## HfCrRuAl [F-43m], neutral Al vacancy, 32-atom cell
LDA results
remark: doubtful
net spin magnetisation per cell: 25 μB

## Li3LuBr6 [C2], neutral Br vacancy (site 2 of 3), 30-atom cell
PBEsol results
net spin magnetisation per cell: 1 μB
highest spin magnetic moment among all atomic sites: 0.142 μB

## As2HfMnO8 [I-4m2], neutral vacancy on the O sublattice (3-fold site), 36-atom cell
r²SCAN+rVV10 results
remark: not the ground state
net spin magnetisation per cell: 15 μB
highest spin magnetic moment among all atomic sites: 4.417 μB

## BFS [Amm2], neutral Li interstitial defect, 24-atom cell
PBEsol results
remark: doubtful
net spin magnetisation per cell: 0.000 μB
highest spin magnetic moment among all atomic sites: 0.000 μB

## Cu2H2NaO10Se2 [C2/m], neutral vacancy on the H sublattice, 34-atom cell
PBEsol results
net spin magnetisation per cell: 1 μB
highest spin magnetic moment among all atomic sites: 0.256 μB

## NaNpCO5 [Pmn21], neutral O vacancy (site 3 of 4), 32-atom cell
PBEsol+SOC results
remark: doubtful: the moment doesn't fit the electron count, so bands are partly filled on this k-mesh
net spin magnetisation per cell: 8.754 μB
highest spin magnetic moment among all atomic sites: 3.171 μB
largest orbital moment magnitude on any atom: 3.519 μB

## monoclinic InVO4 [C2/m], Nb substituting for In (site 1 of 2), 25% Nb
WC results
net spin magnetisation per cell: 2 μB
highest spin magnetic moment among all atomic sites: 0.770 μB

## K2NaFeO3 [Cmme], Br substituting for O (next to 1 Fe), 1 in 12
r²SCAN+rVV10 results
net spin magnetisation per cell: 1 μB
highest spin magnetic moment among all atomic sites: 3.690 μB

## dizinc titanate (Zn2TiO4) [P4_322], Co on the Zn site (6-fold site), 1 in 8
PBEsol+SOC results
net spin magnetisation per cell: 1.026 μB
highest spin magnetic moment among all atomic sites: 0.972 μB
largest orbital moment magnitude on any atom: 0.074 μB

## monoclinic indium orthoniobate, Si on the In site, 1 in 4
LDA results
remark: doubtful
net spin magnetisation per cell: 0.125 μB
highest spin magnetic moment among all atomic sites: 0.065 μB

## MgPb2SnTe4 [P2/m], Al on the Pb site (site 1 of 2), 1 in 8
LDA results
remark: doubtful
net spin magnetisation per cell: 0.000 μB
highest spin magnetic moment among all atomic sites: 0.000 μB

## Na3GaI4 [I4/mmm], neutral Na vacancy (site 1 of 2), 32-atom cell
HSE06 results
remark: doubtful
net spin magnetisation per cell: 0.000 μB
highest spin magnetic moment among all atomic sites: 0.000 μB

## rock-salt lead(II) selenide [Fm-3m], Pt on the Pb site, 6.25% Pt
r²SCAN+rVV10 results
remark: doubtful
net spin magnetisation per cell: 2 μB
highest spin magnetic moment among all atomic sites: 0.862 μB

## stannite copper cobalt tin selenide, vanadium on the Sn site, 1 in 4
N12 results
net spin magnetisation per cell: 1.06 μB
highest spin magnetic moment among all atomic sites: 1.818 μB

## F2MgMnO8P2V [P-1], neutral vacancy on the O sublattice (site 3 of 4), 30-atom cell
SOGGA results
net spin magnetisation per cell: 12 μB
highest spin magnetic moment among all atomic sites: 4.159 μB

## strontium monofluorophosphate (SrPO3F) [P2_1/c], neutral vacancy on the Sr sublattice, 24-atom cell
PBEsol results
net spin magnetisation per cell: 2 μB
highest spin magnetic moment among all atomic sites: 0.287 μB